Computed values

r²SCAN+rVV10 run on hydroxylated bixbyite In2O3(111), with 3.4 bridging OH per nm², reaction O-H* + ZnMe2 → O-ZnMe* + CH4 (first ligand exchange), 1.78 nm² cell finished: length of the new Zn-O bond in the product = 1.82 Å
r²SCAN+rVV10 run on a-Al2O3 slab with 7.2 surface OH per nm², reaction O-H* + ZnEt2 → O-ZnEt* + C2H6 (ZnEt2 = diethylzinc), slab cell with a surface area of 1.11 nm² (remark: one patch of a glass that a learned potential made; the slab has a lower form) finished: length of the new Zn-O bond in the product = 1.96 Å